Compound, Space group, Method, Result
monoclinic AuCu3Sn4, C2/m, MACE-MPA-0 (machine-learned potential), cell volume per atom 20.5 Å3/atom
orthorhombic Ca2CoSi3, Pnnm, DFT (PBE), enthalpy of formation -0.40 eV atom⁻¹